Formula	Symmetry	Method	Lowest optical phonon at the zone centre (negative if imaginary) [cm⁻¹]
BaAuO2	P63/mmc	DFT-PBEsol	27.18